rev-vdW-DF2 run on Ta(NH2)(HF)F2 adsorbed on N-terminated ε-TaN(10-11) (remark: some starts fell apart, so it may be short-lived) finished: d(Ta_ads–N_surf), shortest = 1.97 Å, shortest Ta_ads–Ta_surf distance = 2.87 Å, d(F_ads–Ta_surf), shortest = 2.10 Å, d(N_ads–Ta_surf), shortest = 2.32 Å, longest Ta–F bond in the adsorbed species = 2.31 Å, internal F-H bond length of the adsorbate = 1.03 Å